At the DFT-HSE06 level, ThBi₂O₄Cl₂ (I4/mmm) shows a volume of 17.9 Å3/atom. According to DFT-r2SCAN, Ga₃Co₈Mn₄Sc (Pm3̄m) has a volume of 12.0 Å3/atom.